Simulation summary

Calculations on molybdic oxide-II (-0.5% isotropic strain within the (001) plane) with r2SCAN+rVV10 yield a maximum first-shell bond length around molybdenum of 1.935 Å and a strain perpendicular to the (001) plane of 0.723 %. With r2SCAN, we obtain for Ta$_{4}$Mo$_{3}$ (C2/m, No. 12) (+1% isotropic strain within the (001) plane) a maximum first-shell bond length around molybdenum of 2.864 Å and a strain perpendicular to the (001) plane of -0.856 %. With r2SCAN, we obtain for Ta$_{2}$WMo$_{6}$ (C2/m, No. 12) (uniaxial strain ∥ [001]: +1%) a maximum first-shell bond length around molybdenum of 2.789 Å and an average lateral strain of -0.298 %. Calculations on Ti$_{2}$MoGe$_{6}$ (C222, No. 21) (+0.5% isotropic strain within the (001) plane) with r2SCAN yield a maximum first-shell bond length around molybdenum of 2.850 Å and a strain perpendicular to the (001) plane of -0.159 %.